DFT results

* epsilon-ferric oxide, at 300 kelvin: r²SCAN+U a-axis lattice thermal conductivity 4.9 W/(m K), κ$_{L}$,b 3.7 W/(m K), lattice thermal conductivity along the c axis 3.1 W/(m K) [experiment: Fe2O3 (haematite, R-3c): thermal conductivity 12.1 W/(m K) (single crystal, along c, 298 K); Fe2O3 (hematite, R-3c): thermal conductivity 14.7 W/(m K) (in the basal plane, 298 K)]